Calculated properties

With r²SCAN, we obtain for monoclinic Cs2UO2Cl4 in C2/m, No. 12 (biaxial ε∥ = +1.5%, (001) plane) a longest U bond length in the first coordination shell of 1.780 Å.